Computed values

* bare W(110), reaction MoO2Br2 → MoO2Br* + Br* at a full inhibitor layer of (dimethylamino)trimethylsilane (bound by SiMe3(NMe2) → SiC5H14N* + ½ H2; 2.0 per nm²), 1.48 nm² cell: rev-vdW-DF2//r²SCAN+rVV10 (remark: not checked against measurements) reaction energy (from the separated reactants to the adsorbed products) -3.69 eV
* bare TiN(100), Mo(CO)6 adsorbed on a full inhibitor layer of benzaldehyde (bound by benzaldehyde → benzaldehyde*; 2.2 per nm²), less one molecule per cell,, 1.78 nm² cell, gas at 10 Pa: transition-state theory on rev-vdW-DF2//r²SCAN+rVV10 (remark: not checked against measurements; its electronic state is in doubt; with estimated vibrations) log10 of the equilibrium fractional coverage by the intact molecule, ignoring reactions (250 °C) -7.7
* a-HfO2 (6.7 OH/nm²), (cyclopentadienyl)indium adsorbed on a full inhibitor layer of (dimethylamino)trimethylsilane (bound by SiMe3(NMe2) + H* → SiC3H9* + C2H7N; 2.5 per nm²), simulation cell cross-section 1.19 nm²: rev-vdW-DF2//r²SCAN+rVV10 (remark: not checked against measurements; one patch of a glass that a learned potential made) molecular adsorption energy (negative if bound) -0.54 eV
* bare cubic TaN(100), distorted, reaction Ru(dmbd)(CO)3 → RuC9H10O3* (in which its C bonds to the surface's N; Ru(dmbd)(CO)3 = tricarbonyl(2,3-dimethylbutadiene)ruthenium), 1.54 nm² cell, gas at 10 Pa: transition-state theory on optB88-vdW//r²SCAN+rVV10 (remark: r2SCAN+rVV10 missed its lab check on sticking probabilities; a structure isn't fully relaxed; includes a rearrangement of the surface; its electronic state is in doubt; the adsorbed molecule has a nearly broken bond; the ideal slab's distortion is peculiar to this cell; with estimated vibrations) log10 of the rate constant of the reaction from the adsorbed state in s⁻¹ (250 °C) 0.0
* amorphous SiO2 with 4.1 OH per nm², reaction C6H15Si* + H2O → C6H16OSi + H* at a full inhibitor layer of butyl(dimethylamino)dimethylsilane (bound by SiMe2(nBu)(NMe2) + H* → SiC6H15* + C2H7N; 2.1 per nm²), 1.45 nm² cell, gas at 10 Pa: transition-state theory on ωB97M-V//r²SCAN+rVV10 (remark: r2SCAN+rVV10 missed its lab check on layers' densities and losses; one patch of a glass that a learned potential made; the slab has a lower form) Arrhenius activation energy of desorption of the gaseous product (250 °C) 1.03 eV, log10 of the rate constant of desorption of the gaseous product in s⁻¹ (250 °C) 8.9
* Ru(0001) (clean surface), reaction C8H20NSi* → CH2* + C7H18NSi* at a full inhibitor layer of butyl(dimethylamino)dimethylsilane (bound by SiMe2(nBu)(NMe2) → SiC8H20N* + ½ H2; 1.9 per nm²), simulation cell cross-section 1.57 nm²: r²SCAN+rVV10 (remark: this method missed its lab check on layers' densities and losses) activation barrier 0.27 eV
* wurtzite CoO(0001) with 5.7 bridging OH per nm² (a model of cobalt's native oxide), reaction O-H* + Mo(NtBu)2(NMe2)2 → O-Mo(NtBu)2(NMe2)* + HNMe2 (Mo(NtBu)2(NMe2)2 = bis(tert-butylimido)bis(dimethylamido)molybdenum), 1.40 nm² cell: r²SCAN+rVV10 Bader charge of the reacting O atom at the transition state -1.27 e, Bader charge of the reacting H atom at the transition state 0.57 e, Bader charge of the reacting Mo atom at the transition state 2.31 e, Bader charge of the reacting N atom at the transition state -1.17 e
* Cu(111) (clean surface), reaction Ru(tmm)(CO)3 → Ru(tmm)(CO)2* + CO* (Ru(tmm)(CO)3 = tricarbonyl(trimethylenemethane)ruthenium) at a full inhibitor layer of hexafluoroacetylacetone (enol) (bound by Hhfac → C5HO2F6* + ½ H2; 2.7 per nm²), less one molecule per cell,, simulation cell cross-section 1.48 nm²: rev-vdW-DF2//r²SCAN+rVV10 (remark: not checked against measurements; the inhibitors move aside, over an unknown barrier) shift of the transition-state energy by the inhibitor (inhibited less uninhibited surface, each at its best site) -0.06 eV
* a-Si2N2O (NH2: 1.7 nm⁻², OH: 3.4 nm⁻², NH: 3.4 nm⁻²), reaction O-H* + Ru(PhEt)(Et-chd) → O-Ru(PhEt)(Et-chd·H)* (Ru(PhEt)(Et-chd) = (1-ethyl-1,4-cyclohexadiene)(ethylbenzene)ruthenium), simulation cell cross-section 1.18 nm²: r²SCAN+rVV10 (remark: this method missed its lab check on barriers; a lower path may exist; its edge-sharing tetrahedra may be unusually reactive; one patch of a glass that a learned potential made; the slab has a lower form) activation barrier (from the adsorbed state) 1.56 eV, transition-state energy (relative to the separated reactants) 0.58 eV
* Co(0001)-(1×1)-H with H in fcc sites, MoF6 adsorbed, simulation cell cross-section 0.84 nm²: transition-state theory on optB88-vdW//r²SCAN+rVV10 (remark: not checked against measurements; another reaction may be faster; crowded by its periodic images; the adsorbed molecule is an ion) Arrhenius activation energy of molecular desorption (250 °C) 0.54 eV, log10 of the rate constant of molecular desorption in s⁻¹ (150 °C) 7.8, log10 of the rate constant of molecular desorption in s⁻¹ (250 °C) 9.1, log10 of the rate constant of molecular desorption in s⁻¹ (350 °C) 9.9, log10 of the rate constant of molecular desorption in s⁻¹ (450 °C) 10.5
* Mo(110) (clean surface), reaction InCp → C5H4In* + H* (by C-H scission; InCp = (cyclopentadienyl)indium) at a full inhibitor layer of butanethiol (bound by BuSH → C4H9S* + ½ H2; 5.9 per nm²), simulation cell cross-section 1.54 nm²: r²SCAN+rVV10 (remark: not checked against measurements; the inhibitors move aside, over an unknown barrier) reaction energy (from the separated reactants to the adsorbed products) 1.04 eV
* Si(110) at 1 ML H coverage (one H on every top-layer Si), reaction Si-H* + MoO2Cl2 → Si-Cl* + MoHO2Cl, 10 Pa gas pressure, 1.25 nm² cell: transition-state theory on HSE06-D3(BJ)//r²SCAN+rVV10 (remark: r2SCAN+rVV10 missed its lab check on sticking probabilities) Arrhenius activation energy of the reaction from the adsorbed state (250 °C) 1.23 eV, log10 of the rate constant of the reaction from the adsorbed state in s⁻¹ (250 °C) 0.0, log10 of the reverse rate constant in s⁻¹ (250 °C) 3.4, log10 of the reaction probability per collision (250 °C) -12.4